Computed values

| Crystal | Symmetry | Case | Theory | Remark | Result |
|---|---|---|---|---|---|
| SrWO4 | C2/c | V substituting for Sr, 1 in 4 | optPBE-vdW | - | net spin magnetization integrated over the cell 3 μB; largest atomic spin magnetic moment 2.590 μB |
| Mg2SiO4 | Fddd | In substituting for Si, 1 in 4 | GGA-PBEsol | - | net spin magnetization integrated over the cell 1 μB; largest atomic spin magnetic moment 0.124 μB |
| KNa2YCl6 | R3 | neutral Cl vacancy (site 1 of 2), 30-atom cell | AM05 | - | net spin magnetization integrated over the cell 1 μB; largest atomic spin magnetic moment 0.469 μB |
| zircon-type hafnium silicate | - | Re on the Si site (ReSi), 12.5% Re-doped | MS0 | doubtful: the cell isn't fully relaxed | net spin magnetization integrated over the cell 3 μB; largest atomic spin magnetic moment 2.212 μB |
| Mg3BN3 | P4/mmm | Na substituting for Mg (5-fold site), 1 in 24 | HSE06 hybrid DFT | doubtful | net spin magnetization integrated over the cell 0.986 μB |
| rock-salt MgSe | Fm-3m | Sb substituting for Mg, 1 in 27 | GGA-PBEsol | doubtful | net spin magnetization integrated over the cell 0.242 μB; largest atomic spin magnetic moment 0.057 μB |
| Ti3IrRh2 | P4/mmm | V substituting for Ti (next to 8 Rh and 4 Ti), 1 in 12 | r2SCAN meta-GGA | doubtful | net spin magnetization integrated over the cell 2.647 μB |
| SnTeS4 | - | Ta on the Sn site (TaSn) in a sheet, 1 in every 12 substituted | rMS-RPBEl | - | net spin magnetization integrated over the cell 1 μB; largest atomic spin magnetic moment 0.336 μB |
| Ti4Cu2O | Fd-3m | Ag substituting for Cu, 1 in 8 | HISS | doubtful: the cells may be in different spin or electronic states, so their differences needn't come from the stated change | net spin magnetization integrated over the cell 12.3 μB; largest atomic spin magnetic moment 0.773 μB |
| CuMg4O5 | I4/mmm, #139 | Bi on the Cu site (BiCu), 1 in every 5 substituted | HSE06 hybrid DFT | - | net spin magnetization integrated over the cell 3 μB; largest atomic spin magnetic moment 0.561 μB |
| iron vanadate | Imma, #74 | F on the O site (F_O) (next to 1 V), 1 in every 16 substituted | AM05 | doubtful: the moment doesn't fit the electron count, so bands are partly filled on this k-mesh | net spin magnetization integrated over the cell 0.543 μB; largest atomic spin magnetic moment 3.786 μB |
| 2H-ScCuO2 | P63/mmc | Nb substituting for Sc, 1 in 8 | GGA-PBEsol | - | net spin magnetization integrated over the cell 2 μB; largest atomic spin magnetic moment 0.888 μB |
| Al3NP2 | P3m1, #156 | neutral P-on-Al antisite defect (PAl) (site 1 of 6), 48 atoms per supercell | TM | doubtful | net spin magnetization integrated over the cell 0.125 μB; largest atomic spin magnetic moment 0.026 μB |
| IrBaSbO6 | P312, #149 | neutral interstitial H (H_i), 27 atoms per supercell | mBEEF | - | net spin magnetization integrated over the cell 5 μB; largest atomic spin magnetic moment 1.098 μB |
| ordered Mg0.5Zn0.5MoN2 | P-3m1, #164 | neutral N vacancy (VN) (next to 3 Mg and 3 Mo), 32 atoms per supercell | r2SCAN meta-GGA | - | net spin magnetization integrated over the cell 1 μB; largest atomic spin magnetic moment 0.261 μB |
| Sc3In2AlN6 | P-3m1 | neutral In vacancy, 36-atom cell | GGA-PBEsol | doubtful | net spin magnetization integrated over the cell 0.212 μB; largest atomic spin magnetic moment 0.031 μB |
| RbYTl2Cl6 | R3 | neutral Cu interstitial, 30-atom cell | MS1 | doubtful | net spin magnetization integrated over the cell 0.335 μB; largest atomic spin magnetic moment 0.053 μB |
| ordered Cd0.2Zn0.8S0.2Se0.8 | I-4m2, #119 | neutral interstitial H (H_i), 30 atoms per supercell | GGA-PBEsol | doubtful: the moment doesn't fit the electron count, so bands are partly filled on this k-mesh | net spin magnetization integrated over the cell 0.857 μB; largest atomic spin magnetic moment 0.080 μB |
| delafossite YCuO2 | R-3m | Ca substituting for Y, 1 in 7 | r2SCAN meta-GGA | - | net spin magnetization integrated over the cell 1 μB; largest atomic spin magnetic moment 0.131 μB |
| GaMnGe | P4/nmm, #129 | Sb on the Ge site (SbGe), 1 in every 8 substituted | GGA-PBEsol | doubtful | net spin magnetization integrated over the cell 12.54 μB |
| cubic indium nitride | - | Re on the In site (ReIn), 1 in every 16 substituted | r2SCAN+rVV10 | doubtful: the moment doesn't fit the electron count, so bands are partly filled on this k-mesh | net spin magnetization integrated over the cell 1.407 μB; largest atomic spin magnetic moment 0.766 μB |
| MnTl2Cl2Br4 | I4/mmm, #139 | neutral Br vacancy (VBr), 36 atoms per supercell | HSE06 hybrid DFT | - | net spin magnetization integrated over the cell 13 μB; largest atomic spin magnetic moment 3.908 μB; calculated HOMO-LUMO energy gap ΔEHL 0.843 eV |
| CuAgAsO4 | I-4, #82 | Cd on the Ag site (CdAg), 1 in every 4 substituted | GGA-PBEsol | - | net spin magnetization integrated over the cell 2.934 μB; largest atomic spin magnetic moment 0.440 μB |
| ordered LiIn0.5Ga0.5Se2 | I-4, #82 | Pb on the Ga site (PbGa), 1 in every 5 substituted | vdW-DF-cx | - | net spin magnetization integrated over the cell 1 μB; largest atomic spin magnetic moment 0.182 μB |